Simulation summary

At the RPBE level, Co substituting for Si at the (110) twin boundary in MnP-type NiSi (1.47 solute atoms per nm²) (remark: not checked against measurements) shows a ΔE_seg, most stable site, referenced to the like site in bulk NiSi (negative for binding) of -0.95 eV.